Substitutional O on the N site in Cr3PtN [R-3m, no. 166] (substituted fraction x = 1/7) was studied in r2SCAN (remark: doubtful), where its relative change in volume per atom equals 9.338 %.

Within HSE06, BaCaSnAs2 [Cmc2_1, no. 36] is found to have an a-axis lattice constant of 4.125 Å, a lattice parameter b of 17.89 Å, a unit-cell edge length c of 8.246 Å, a mass per unit volume of 4.866 g cm⁻³, a mean nearest-neighbour (NN) spacing of 2.889 Å and an average bond length from As to its 3 closest atoms of 2.848 Å.

Fe substituting for Zn in wurtzite ZnSe [P63mc] (12.5% Fe) was studied in LDA, where its total spin magnetic moment of the cell equals 4 μB and its maximum local spin moment equals 3.340 μB.

a (0 0 1)-oriented GdP5 surface [P2_1/m, no. 11] (15.5 Å thin film) was studied in r2SCAN, where its valence band maximum below the vacuum level equals 4.87 eV.

Sc3CoAg2 [Cmmm] was studied in r2SCAN, where its a-axis lattice constant equals 4.631 Å, its lattice parameter b equals 13.82 Å, its unit-cell edge length c equals 6.836 Å, its mass per unit volume equals 6.218 g cm⁻³, its mean nearest-neighbour (NN) spacing equals 2.772 Å and its minimum distance between any two atoms equals 2.675 Å.

a (11-20)-oriented MgYNi2Si2 surface [P-3m1, no. 164] (8.1 Å thin film) was studied in LDA (remark: doubtful: it includes the strain energy of another functional's geometry), where its surface energy σ equals 1.71 J m-2.

Within r²SCAN+D3(BJ), a (0 1 0)-oriented diaspore-type HGaO2 surface (5.9 Å thin film) is found to have a valence band maximum below the vacuum level of 7.64 eV.

The (001) surface of TaPt2Pd [Pmmn] (14.5 Å film) was studied in r2SCAN, where its surface energy σ equals 1.92 J m-2.

ordered BaIn0.5Ga3.5 [P-4m2, no. 115] was studied in HISS, where its DOS within ~0.4 eV of E_F equals 0.223 states/eV per atom.

Within PET-OMat-S (machine-learned potential), LaTl2BiSe4 [P2/m, no. 10] is found to have a shear modulus (VRH average) of 17.53 GPa, a Young's modulus E in the Hill approximation of 45.06 GPa, a frequency of the highest optical mode at Γ in the computed cell of 147.8 cm-1, a ν_VRH of 0.285, a polycrystalline longitudinal elastic wave velocity v_l of 2.889 km/s and a v_t (polycrystal) of 1.583 km/s.

Within r²SCAN+rVV10, the (11-20) surface of BaSrCuGe [R3m] (10.8 Å film) is found to have a DOS within ~0.2 eV of E_F of 0.567 states/eV per atom.

Cd substituting for Zn in Mg2ScZn [P4mm] (1 in 8) was studied in optB88-vdW (remark: doubtful: it includes the strain energy of another functional's geometry), where its substitution energy equals 0.21 eV.

The (11-20) surface of Ti4InSbN2 [P-6m2] (6.3 Å film) was studied in r2SCAN, where its mean nearest-neighbour (NN) spacing equals 2.216 Å, its separation of the film's two opposite outermost atomic planes equals 5.746 Å and its minimum distance between any two atoms equals 1.951 Å.

Substitutional Br on the O site (site 3 of 5) in K2MgH4Cr2O10 [P-1, no. 2] (substituted fraction x = 1/20) was studied in PBE0 (remark: doubtful), where its calculated largest eigenvalue gap in the neighborhood of the Fermi level equals 3.297 eV.

The neutral H interstitial in Ti2TaB6 [P-31m, no. 162] (27-atom supercell, referenced to the pure elements) was studied in r²SCAN+SOC, where its defect formation enthalpy ΔH_f equals 2.07 eV.

Within PBEsol, FrCdI3 [C2/m] (remark: without LO-TO splitting) is found to have a highest-frequency Γ mode without LO–TO splitting of 166 cm-1.